Calculated properties

Cu4Ti3Si2(10-10) surface [P-62m, #189], 5.2-Å-thick slab by r2SCAN -> γ_surf 2.41 J/m^2
Al2Ga3ScN6 [P2, #3] by HSE06 -> optical transition energy (median) 8.400 eV
CoSr2O2Br2 [I4/mmm, #139], chlorine substituting for oxygen, site fraction 1/10 by r2SCAN (remark: doubtful: it includes the strain energy of another functional's geometry) -> substitutional energy 2.45 eV
Ni2Ir [I4/mmm, #139], platinum substituting for iridium, with 11.1% platinum by OFR2 -> density of states N(E) averaged over approximately EF ± 0.4 eV 1.666 states/eV per atom
PtIrScMg [P4mm, #99] by optB88-vdW -> density of states N(E) averaged over approximately EF ± 0.4 eV 0.272 states/eV per atom
AuNb(110) surface [P4/mmm, #123], 12.0-Å-thick slab by rev-vdW-DF2 -> electron work function 4.56 eV
NaTl2CrCl6 [P-3m1], (11-20) surface, 6.9 Å film by HSE06 -> γ_surf 0.08 J/m^2
ScAu2AgGa2 [P-3m1], (11-20) surface, 4.4 Å film by PBEsol -> electron work function 4.49 eV
Bi2CaO4 [C2/m, #12], antimony substituting for bismuth, site fraction 1/8 by HSE06 -> theoretical widest DOS gap near the Fermi level EF 2.766 eV, theoretical highest occupied to lowest unoccupied eigenvalue gap 2.766 eV
As2OS2 [P1] by r²SCAN+D3(BJ) -> electron effective mass 0.32 m_0
SnIr2U2 [P4/mbm, #127] by LDA+SOC -> density of states N(E) averaged over approximately EF ± 0.4 eV 1.893 states/eV per atom, largest atomic spin magnetic moment 0.418 μB, maximum on-site orbital magnetic moment (absolute value) 0.796 μB
CrNb5 [Cmmm, #65] by LDA -> density of states N(E) averaged over approximately EF ± 0.4 eV 1.270 states/eV per atom